DFT results

Formula & Space group & Theory & Bulk modulus [GPa] \\
\hline
SrBaSb & No. 129 & r2SCAN+rVV10 & 29 \\
RhYLa & No. 14 & r2SCAN meta-GGA & 55 \\
GaTa2Zr & No. 63 & r2SCAN meta-GGA & 152 \\
BaCu2O3 & Cmmm & r2SCAN meta-GGA & 98 \\